compound, system, functional, remark, "integrated IR absorption intensity per cell, polarised along the surface normal [km/mol]"
α-cristobalite SiO2(101) with 4.9 single silanols per nm², "band of the rock of CH3 bonded to Si (mixed with the antisymmetric Si-C stretch of CH3 bonded to Si; the 2nd highest in wavenumber of 3 such; 2 modes per cell) at the reacting site before the step O-SiMe3* + [AlMe2(OiPr)]2 → O-Al2Me3(OiPr)2* + SiMe4 (earlier: SiMe3(NMe2) binds at O-H and loses NMe2 as HNMe2), 1.6 nm² cell", r2SCAN+rVV10, not checked against measurements, 0.2
"clean, 2×1-reconstructed (001) face of silicon", "band of the scissor of SiH2 bonded to Si (mixed with the scissor of SiH2 bonded to Ge and Si; one mode per cell) at the reacting site after the step Si2H6(g) → Si2H5* + H* (at the two atoms of one dimer (bare Si and bare Ge)), 2.4 nm² surface cell", rev-vdW-DF2, not checked against measurements; the product may have lower forms, 0.8
amorphous InGaZnO4 with 6.9 OH/nm², "band of the bend of OH bonded to Ga and In (one mode per cell) at the reacting site before the step O-HfCl3* + H2O → O-HfCl2(OH)* + HCl (earlier: HfCl4 binds at O-H and loses Cl as HCl), 1.2 nm² surface cell", r2SCAN+rVV10, "not checked against measurements; one small patch, and a learned potential made the glass; other bonds also changed, which the equation doesn't show", 8.4
amorphous HfO2 with 6.7 OH/nm², "band of the antisymmetric Hf-O stretch of O bonded to two Hf (one mode per cell) at the reacting site before the step O-HfCl3* + H2O → O-HfCl2(OH)* + HCl (earlier: HfCl4 binds at O-H and loses Cl as HCl), 1.2 nm² surface cell", rev-vdW-DF2, "not checked against measurements; one small patch, and a learned potential made the glass", 53